Relaxed structures from a DFT study of Ru(cymene)(chd) adsorbed on Ru(10-15) precovered with 5.9 O per nm²

They can include metastable forms and reference structures, such as a clean host or a free molecule. Learned potentials proposed many of the starting structures, and made any amorphous part.

A slab (C16H22O10Ru101), relaxed in rev-vdW-DF2 with the first 50 atoms held:
149
Lattice="14.2115 0 0 -6.4626 11.9131 0 0 0 27.5" pbc="T T F"
Ru 7.378 0.919 6
Ru 6.086 3.301 6
Ru 4.793 5.684 6
Ru 3.501 8.067 6
Ru 2.208 10.449 6
Ru 0.273 0.148 6.134
Ru -1.02 2.53 6.134
Ru -2.312 4.913 6.134
Ru -3.605 7.296 6.134
Ru -4.897 9.678 6.134
Ru 4.793 1.058 6.803
Ru 3.501 3.441 6.803
Ru 2.208 5.824 6.803
Ru 0.916 8.206 6.803
Ru -0.377 10.589 6.803
Ru 11.899 0.287 6.937
Ru 10.607 2.67 6.937
Ru 9.314 5.053 6.937
Ru 8.022 7.435 6.937
Ru 6.729 9.818 6.937
Ru 2.208 1.198 7.607
Ru 0.916 3.581 7.607
Ru -0.377 5.963 7.607
Ru -1.669 8.346 7.607
Ru -2.962 10.729 7.607
Ru 9.314 0.427 7.741
Ru 8.022 2.81 7.741
Ru 6.729 5.192 7.741
Ru 5.437 7.575 7.741
Ru 4.144 9.957 7.741
Ru -0.377 1.338 8.41
Ru -1.669 3.72 8.41
Ru -2.962 6.103 8.41
Ru -4.254 8.485 8.41
Ru -5.547 10.868 8.41
Ru 6.729 0.567 8.544
Ru 5.437 2.949 8.544
Ru 4.144 5.332 8.544
Ru 2.852 7.714 8.544
Ru 1.559 10.097 8.544
Ru 11.25 1.477 9.214
Ru 9.957 3.86 9.214
Ru 8.665 6.242 9.214
Ru 7.372 8.625 9.214
Ru 6.08 11.008 9.214
Ru 4.144 0.706 9.348
Ru 2.852 3.089 9.348
Ru 1.559 5.471 9.348
Ru 0.267 7.854 9.348
Ru -1.026 10.237 9.348
Ru 8.664 1.635 10.024
Ru 7.397 4.011 10.038
Ru 6.096 6.37 10.035
Ru 4.784 8.772 10.01
Ru 3.499 11.155 10.03
Ru 1.563 0.832 10.132
Ru 0.274 3.233 10.109
Ru -2.282 7.993 10.132
Ru -3.614 10.393 10.137
Ru -1.011 5.602 10.159
Ru 6.062 1.753 10.819
Ru 4.771 4.135 10.814
Ru 3.501 6.526 10.774
Ru 2.231 8.897 10.792
Ru 0.895 11.285 10.811
Ru 13.186 0.967 10.924
Ru 11.875 3.396 10.895
Ru 10.623 5.769 10.946
Ru 8.02 10.504 10.917
Ru 9.295 8.119 10.951
Ru 3.506 1.851 11.604
Ru 2.222 4.311 11.628
Ru 0.896 6.65 11.593
Ru -1.739 11.431 11.616
Ru 10.533 1.068 11.742
Ru 6.688 8.252 11.694
Ru -0.392 9.018 11.682
Ru 5.381 10.685 11.722
Ru 9.391 3.482 11.844
Ru 7.979 5.977 11.85
Ru 0.894 2.02 12.331
Ru -1.584 6.842 12.346
Ru -2.986 9.189 12.305
Ru -4.317 11.557 12.421
Ru 8.05 1.184 12.519
Ru -0.348 4.403 12.483
Ru 5.333 5.985 12.507
Ru 2.78 10.824 12.476
Ru 6.65 3.647 12.564
Ru 4.155 8.365 12.65
Ru 12.472 2.195 13.06
Ru 7.354 11.78 13.105
O 8.285 4.529 13.184
Ru 11.35 4.576 13.221
Ru 10.023 6.976 13.193
Ru 8.628 9.277 13.185
O 1.349 3.718 13.345
Ru 4.153 3.813 13.306
Ru 2.841 6.185 13.285
Ru 1.61 8.587 13.276
Ru 0.219 10.886 13.316
Ru 5.388 1.332 13.421
O 10.492 2.835 13.549
O 8.187 7.212 13.613
O -0.338 8.934 13.734
O 7.125 2.198 13.917
Ru 6.093 9.614 13.855
O -2.524 6.381 14.028
O -1.239 3.814 14.225
O 4.319 2.553 14.618
O -0.784 11.758 14.638
H -2.433 9.655 14.743
C -4.471 11.568 14.678
C 4.178 8.751 14.844
H 2.947 0.156 14.885
C 0.789 0.451 14.918
H 10.988 0.29 15.028
H 0.93 1.531 15.037
H 4.466 9.843 15.015
C -4.544 10.148 15.038
C 2.709 8.701 15.136
C 2.191 7.362 15.314
H 5.172 5.703 15.39
C 3.076 6.219 15.393
C 8.417 9.586 15.43
C 7.306 11.815 15.393
H 6.072 7.805 15.466
C -3.256 9.491 15.465
H 12.904 1.834 15.641
H 1.149 7.244 15.628
H -3.368 8.412 15.63
C 7.202 10.375 15.613
H 2.593 5.293 15.736
H 2.25 9.519 15.707
C 5.007 7.846 15.778
C 4.491 6.404 15.907
H 8.439 8.587 15.877
C 11.334 0.432 16.065
C 12.808 0.839 16.116
H -2.912 9.958 16.407
H 6.55 10.059 16.438
H 10.711 1.221 16.513
H 4.686 11.418 16.634
H 5.001 8.329 16.775
H 4.524 6.109 16.972
C 13.278 0.988 17.575
H 0.106 1.343 17.626
H 13.218 0.025 18.108
H 12.641 1.711 18.107

A slab (C16H22O10Ru101), relaxed in rev-vdW-DF2 with the first 50 atoms held:
149
Lattice="14.2115 0 0 -6.4626 11.9131 0 0 0 27.5" pbc="T T F"
Ru 7.378 0.919 6
Ru 6.086 3.301 6
Ru 4.793 5.684 6
Ru 3.501 8.067 6
Ru 2.208 10.449 6
Ru 0.273 0.148 6.134
Ru -1.02 2.53 6.134
Ru -2.312 4.913 6.134
Ru -3.605 7.296 6.134
Ru -4.897 9.678 6.134
Ru 4.793 1.058 6.803
Ru 3.501 3.441 6.803
Ru 2.208 5.824 6.803
Ru 0.916 8.206 6.803
Ru -0.377 10.589 6.803
Ru 11.899 0.287 6.937
Ru 10.607 2.67 6.937
Ru 9.314 5.053 6.937
Ru 8.022 7.435 6.937
Ru 6.729 9.818 6.937
Ru 2.208 1.198 7.607
Ru 0.916 3.581 7.607
Ru -0.377 5.963 7.607
Ru -1.669 8.346 7.607
Ru -2.962 10.729 7.607
Ru 9.314 0.427 7.741
Ru 8.022 2.81 7.741
Ru 6.729 5.192 7.741
Ru 5.437 7.575 7.741
Ru 4.144 9.957 7.741
Ru -0.377 1.338 8.41
Ru -1.669 3.72 8.41
Ru -2.962 6.103 8.41
Ru -4.254 8.485 8.41
Ru -5.547 10.868 8.41
Ru 6.729 0.567 8.544
Ru 5.437 2.949 8.544
Ru 4.144 5.332 8.544
Ru 2.852 7.714 8.544
Ru 1.559 10.097 8.544
Ru 11.25 1.477 9.214
Ru 9.957 3.86 9.214
Ru 8.665 6.242 9.214
Ru 7.372 8.625 9.214
Ru 6.08 11.008 9.214
Ru 4.144 0.706 9.348
Ru 2.852 3.089 9.348
Ru 1.559 5.471 9.348
Ru 0.267 7.854 9.348
Ru -1.026 10.237 9.348
Ru 8.672 1.639 10.045
Ru 7.361 3.991 9.998
Ru 6.103 6.389 10.03
Ru 4.781 8.768 10.009
Ru 3.505 11.143 10.007
Ru 1.56 0.841 10.111
Ru 0.282 3.239 10.122
Ru -1.006 5.59 10.111
Ru -2.325 8 10.083
Ru -3.609 10.367 10.122
Ru 6.077 1.768 10.794
Ru 4.776 4.124 10.817
Ru 3.506 6.544 10.772
Ru 2.209 8.878 10.802
Ru 0.874 11.284 10.828
Ru 13.171 0.961 10.942
Ru 11.866 3.351 10.909
Ru 10.625 5.747 10.928
Ru 9.276 8.134 10.93
Ru 7.986 10.506 10.909
Ru 2.187 4.285 11.645
Ru 0.917 6.628 11.625
Ru 3.481 1.868 11.661
Ru 8.003 5.935 11.749
Ru 6.749 8.218 11.745
Ru -0.367 9.065 11.682
Ru -1.68 11.456 11.673
Ru 10.566 1.086 11.818
Ru 9.375 3.532 11.77
Ru 5.421 10.659 11.754
Ru 0.885 2.05 12.299
Ru -1.656 6.81 12.293
Ru -2.998 9.087 12.341
Ru -4.325 11.504 12.312
Ru -0.402 4.415 12.377
Ru 5.377 6.002 12.486
Ru 2.838 10.862 12.471
Ru 8.106 1.221 12.587
Ru 6.711 3.642 12.557
Ru 4.098 8.407 12.644
Ru 12.592 2.213 13.125
O 3.752 0.516 13.222
O 8.34 4.574 13.166
Ru 11.347 4.694 13.227
Ru 10.049 6.886 13.158
Ru 8.699 9.303 13.161
Ru 7.36 11.784 13.166
Ru 4.123 3.847 13.31
Ru 2.897 6.142 13.294
Ru 1.627 8.539 13.284
O -1.4 8.469 13.372
Ru 0.31 10.973 13.4
Ru 5.542 1.44 13.5
O 9.745 0.568 13.62
Ru 6.196 9.419 13.901
O 7.217 2.344 14.004
O -1.219 3.873 14.14
H 6.005 6.389 14.365
O 10.563 5.795 14.62
O 0.86 9.547 14.631
O 4.435 2.708 14.682
O 5.95 0.024 14.788
C -4.593 10.773 14.831
H -3.506 10.901 14.814
C 1.06 0.072 14.891
H 1.605 1.024 14.913
H 11.503 1.351 14.949
C 3.772 8.357 14.952
C 2.828 7.242 15.194
H 3.366 9.332 15.249
C 5.193 8.194 15.334
C 13.938 0.043 15.405
C 3.331 5.921 15.443
C 5.719 6.765 15.393
C -5.086 9.539 15.356
H -3.151 8.568 15.537
H -0.348 2.154 15.646
H 1.821 7.491 15.551
C 7.727 9.486 15.703
C 6.916 10.655 15.701
H 2.603 5.207 15.85
H 5.106 4.755 15.925
H 6.688 6.715 15.916
C 11.872 1.431 15.996
C 4.728 5.784 16.014
C -4.132 8.588 16.032
C 13.388 1.272 16.11
H 9.688 7.563 16.07
H 7.414 8.617 16.282
H 5.368 8.685 16.311
H 5.973 10.642 16.254
H 11.553 2.406 16.389
H 11.327 0.646 16.547
H 4.652 5.997 17.1
H -3.973 8.93 17.072
C -0.388 1.233 17.587
H 0.706 1.157 17.678
H 13.374 0.374 18.108
H -0.714 2.15 18.1

A slab (C16H22O10Ru101), relaxed in rev-vdW-DF2 with the first 50 atoms held:
149
Lattice="14.2115 0 0 -6.4626 11.9131 0 0 0 27.5" pbc="T T F"
Ru 7.378 0.919 6
Ru 6.086 3.301 6
Ru 4.793 5.684 6
Ru 3.501 8.067 6
Ru 2.208 10.449 6
Ru 0.273 0.148 6.134
Ru -1.02 2.53 6.134
Ru -2.312 4.913 6.134
Ru -3.605 7.296 6.134
Ru -4.897 9.678 6.134
Ru 4.793 1.058 6.803
Ru 3.501 3.441 6.803
Ru 2.208 5.824 6.803
Ru 0.916 8.206 6.803
Ru -0.377 10.589 6.803
Ru 11.899 0.287 6.937
Ru 10.607 2.67 6.937
Ru 9.314 5.053 6.937
Ru 8.022 7.435 6.937
Ru 6.729 9.818 6.937
Ru 2.208 1.198 7.607
Ru 0.916 3.581 7.607
Ru -0.377 5.963 7.607
Ru -1.669 8.346 7.607
Ru -2.962 10.729 7.607
Ru 9.314 0.427 7.741
Ru 8.022 2.81 7.741
Ru 6.729 5.192 7.741
Ru 5.437 7.575 7.741
Ru 4.144 9.957 7.741
Ru -0.377 1.338 8.41
Ru -1.669 3.72 8.41
Ru -2.962 6.103 8.41
Ru -4.254 8.485 8.41
Ru -5.547 10.868 8.41
Ru 6.729 0.567 8.544
Ru 5.437 2.949 8.544
Ru 4.144 5.332 8.544
Ru 2.852 7.714 8.544
Ru 1.559 10.097 8.544
Ru 11.25 1.477 9.214
Ru 9.957 3.86 9.214
Ru 8.665 6.242 9.214
Ru 7.372 8.625 9.214
Ru 6.08 11.008 9.214
Ru 4.144 0.706 9.348
Ru 2.852 3.089 9.348
Ru 1.559 5.471 9.348
Ru 0.267 7.854 9.348
Ru -1.026 10.237 9.348
Ru 8.677 1.642 10.021
Ru 7.38 4.019 10.017
Ru 6.073 6.372 10.018
Ru 4.782 8.77 10.018
Ru 3.488 11.151 9.993
Ru 1.563 0.836 10.119
Ru 0.29 3.238 10.116
Ru -1.017 5.623 10.145
Ru -2.317 7.993 10.12
Ru -3.62 10.386 10.139
Ru 6.071 1.761 10.792
Ru 4.766 4.128 10.786
Ru 3.492 6.541 10.803
Ru 2.2 8.882 10.804
Ru 0.889 11.283 10.79
Ru 13.175 0.962 10.939
Ru 11.858 3.346 10.915
Ru 10.597 5.727 10.917
Ru 9.3 8.123 10.933
Ru 8.019 10.507 10.923
Ru 3.478 1.85 11.6
Ru 0.89 6.64 11.616
Ru -0.35 9.075 11.643
Ru -1.693 11.468 11.617
Ru 2.177 4.289 11.704
Ru 6.672 8.239 11.713
Ru 5.405 10.683 11.741
Ru 10.589 1.07 11.819
Ru 7.933 5.922 11.786
Ru 9.298 3.545 11.853
Ru 0.906 1.998 12.299
Ru -0.401 4.384 12.329
Ru -3.002 9.178 12.329
Ru -1.634 6.816 12.418
Ru 2.812 10.876 12.446
Ru -4.305 11.515 12.44
Ru 6.765 3.601 12.477
Ru 5.379 5.949 12.485
Ru 8.085 1.3 12.611
Ru 4.095 8.447 12.626
Ru 12.581 2.185 13.108
Ru 11.313 4.586 13.155
Ru 9.962 6.849 13.164
Ru 8.659 9.25 13.182
Ru 7.322 11.726 13.173
Ru 4.146 3.763 13.286
Ru 1.624 8.541 13.289
O -1.378 8.597 13.302
Ru 0.273 11.048 13.345
Ru 5.441 1.419 13.365
Ru 2.898 6.145 13.356
O 9.718 0.545 13.612
O 8.331 3.083 13.597
O 8.134 7.021 13.554
O 2.208 4.254 13.739
Ru 6.174 9.495 13.828
O -1.243 3.877 14.087
O -2.638 6.334 14.118
H 6.003 6.587 14.428
O 4.38 2.466 14.632
O 0.834 9.637 14.574
C -3.902 11.201 14.636
O 5.774 0.079 14.708
C 1.736 0.455 14.67
H 2.248 1.425 14.726
H -2.821 11.341 14.749
C 3.871 8.607 14.981
C 0.353 0.4 15.131
C -4.448 9.906 15.063
H 11.983 1.42 15.155
C 2.897 7.522 15.192
H 3.473 9.601 15.213
H -2.53 8.89 15.301
H 0.155 2.508 15.399
C 5.272 8.406 15.381
C 8.362 9.814 15.351
C 7.523 11.01 15.355
C 3.341 6.203 15.502
C 5.756 6.965 15.457
H 1.889 7.803 15.529
C -3.505 8.983 15.798
C -0.155 1.593 15.933
H 5.068 4.966 15.934
H 2.582 5.529 15.915
H -3.928 7.977 15.929
H 6.72 6.895 15.985
H 8.04 8.957 15.952
H 6.611 10.988 15.961
C 12.537 1.622 16.105
C 4.73 6.008 16.061
H 5.547 8.995 16.279
H 12.208 2.603 16.473
H 12.186 0.855 16.814
H -3.325 9.409 16.802
H 1.633 1.644 17.202
H 4.662 6.182 17.155
C 0.539 1.601 17.307
H 0.284 0.694 17.88
H 0.217 2.476 17.89

A slab (O10Ru100), relaxed in rev-vdW-DF2 with the first 50 atoms held:
110
Lattice="14.2115 0 0 -6.4626 11.9131 0 0 0 27.5" pbc="T T F"
Ru 7.378 0.919 6
Ru 6.086 3.301 6
Ru 4.793 5.684 6
Ru 3.501 8.067 6
Ru 2.208 10.449 6
Ru 0.273 0.148 6.134
Ru -1.02 2.53 6.134
Ru -2.312 4.913 6.134
Ru -3.605 7.296 6.134
Ru -4.897 9.678 6.134
Ru 4.793 1.058 6.803
Ru 3.501 3.441 6.803
Ru 2.208 5.824 6.803
Ru 0.916 8.206 6.803
Ru -0.377 10.589 6.803
Ru 11.899 0.287 6.937
Ru 10.607 2.67 6.937
Ru 9.314 5.053 6.937
Ru 8.022 7.435 6.937
Ru 6.729 9.818 6.937
Ru 2.208 1.198 7.607
Ru 0.916 3.581 7.607
Ru -0.377 5.963 7.607
Ru -1.669 8.346 7.607
Ru -2.962 10.729 7.607
Ru 9.314 0.427 7.741
Ru 8.022 2.81 7.741
Ru 6.729 5.192 7.741
Ru 5.437 7.575 7.741
Ru 4.144 9.957 7.741
Ru -0.377 1.338 8.41
Ru -1.669 3.72 8.41
Ru -2.962 6.103 8.41
Ru -4.254 8.485 8.41
Ru -5.547 10.868 8.41
Ru 6.729 0.567 8.544
Ru 5.437 2.949 8.544
Ru 4.144 5.332 8.544
Ru 2.852 7.714 8.544
Ru 1.559 10.097 8.544
Ru 11.25 1.477 9.214
Ru 9.957 3.86 9.214
Ru 8.665 6.242 9.214
Ru 7.372 8.625 9.214
Ru 6.08 11.008 9.214
Ru 4.144 0.706 9.348
Ru 2.852 3.089 9.348
Ru 1.559 5.471 9.348
Ru 0.267 7.854 9.348
Ru -1.026 10.237 9.348
Ru 8.678 1.621 10.019
Ru 7.375 3.997 10.004
Ru 6.063 6.377 10.005
Ru 4.819 8.759 10.026
Ru 3.506 11.143 10.012
Ru 1.565 0.853 10.105
Ru 0.287 3.252 10.12
Ru -2.323 7.988 10.118
Ru -3.602 10.387 10.129
Ru -1.023 5.624 10.161
Ru 6.07 1.76 10.788
Ru 4.763 4.135 10.793
Ru 3.496 6.538 10.8
Ru 2.202 8.882 10.807
Ru 0.895 11.27 10.802
Ru 13.159 0.969 10.934
Ru 11.857 3.343 10.918
Ru 10.569 5.748 10.94
Ru 9.302 8.123 10.925
Ru 8.02 10.527 10.936
Ru 3.472 1.862 11.606
Ru -0.354 9.072 11.637
Ru -1.679 11.458 11.629
Ru 2.164 4.277 11.735
Ru 7.967 5.871 11.684
Ru 0.869 6.637 11.661
Ru 5.455 10.633 11.718
Ru 10.605 1.058 11.829
Ru 9.29 3.523 11.834
Ru 6.708 8.229 11.768
Ru 0.892 1.967 12.303
Ru -4.282 11.579 12.32
Ru -0.408 4.406 12.364
Ru -1.701 6.813 12.434
Ru -3.083 9.261 12.395
Ru 6.768 3.6 12.468
Ru 5.393 5.98 12.471
Ru 4.13 8.435 12.474
Ru 2.849 10.85 12.469
Ru 8.086 1.291 12.61
Ru 12.589 2.153 13.126
Ru 8.688 9.371 13.085
Ru 7.419 11.758 13.086
Ru 11.25 4.568 13.151
Ru 9.782 6.959 13.227
Ru 4.173 3.784 13.309
Ru 2.89 6.237 13.254
Ru 1.696 8.525 13.303
O -1.448 8.618 13.258
Ru 5.435 1.414 13.36
Ru 0.286 11.034 13.373
O 9.723 0.551 13.6
O 8.336 3.078 13.586
O 7.948 7.613 13.61
O 2.301 4.436 13.805
O -1.294 3.853 14.076
O -2.805 6.333 14.076
O 4.47 2.52 14.643
O 0.913 9.567 14.575
O 5.809 0.079 14.699
